At the r²SCAN, averaged at 300 K level, Sr3(AsO4)2 (space group R-3m, No. 166) shows an average hole effective mass of 3.48 m_e.
At the r²SCAN+rVV10, averaged at 300 K level, GaAsBr (space group P-3m1) shows an average hole effective mass of 0.63 m_e.
According to r²SCAN, averaged at 300 K, Si3P2 (space group C2/m) has an average hole effective mass of 0.42 m_e.
According to a calculation of effective masses (r²SCAN on HSE06+D3's structure, without spin-orbit coupling), TlAgSe (space group Pnma) has an average hole effective mass of 0.53 m_e, a conduction-band density of states effective mass of 0.45 m_e, a smallest principal value of the conduction-band effective mass tensor of 0.16 m_e, a heaviest principal electron mass of 0.43 m_e, a vertical energy gap from the conduction band edge to the next band up of 1.05 eV and a valence-band DOS effective mass of 0.93 m_e.
At the r²SCAN+rVV10, averaged at 300 K level, SrCd2As2 (space group P-3m1, No. 164) shows an average hole effective mass of 0.36 m_e.
According to r²SCAN+rVV10, averaged at 300 K, GaGeSe (space group P63mc, No. 186) has an average hole effective mass of 0.25 m_e.
According to r²SCAN+rVV10, averaged at 300 K, monoclinic Cu2GeS3 (space group Cc) has an average hole effective mass of 0.64 m_e.
At the r²SCAN+rVV10, averaged at 300 K level, BiSbI2 (space group C2/m) shows an average hole effective mass of 0.56 m_e.
At the r²SCAN, averaged at 300 K level, Cr2Se2S (space group C2/m, No. 12) shows an average hole effective mass of 0.44 m_e.
According to r²SCAN+rVV10, averaged at 300 K, γ-MnS (space group P63mc, No. 186) has an average hole effective mass of 3.46 m_e.
At the r²SCAN+rVV10, averaged at 300 K level, TlLaSe2 (space group R-3m) shows an average hole effective mass of 0.37 m_e.
According to r²SCAN, averaged at 300 K, KCuO (space group Cmcm, No. 63) has an average hole effective mass of 0.902 m_e.